First-principles data

r2SCAN ΔSCF gives Cu replacing Ti in rutile titanium dioxide (charge -3, atom: Ti with 6 O at 1.84 to 2.05 Å, 3.5 Å from the defect) (remark: such values missed their lab check, which had only other elements) a Ti 2p initial-state CLS vs. defect-free bulk of -0.35 eV.